- HfSSe/PtSTe vdW heterojunction: r2SCAN+rVV10 binding energy 14.6 meV/Å², spacing 3.65 Å, interface dipole 0.193 eV
- MoSTe/MoxW1−xSe2 (x = 0.75) vdW heterojunction: r2SCAN+rVV10 binding energy 18.0 meV/Å², spacing 3.73 Å, interface dipole -0.130 eV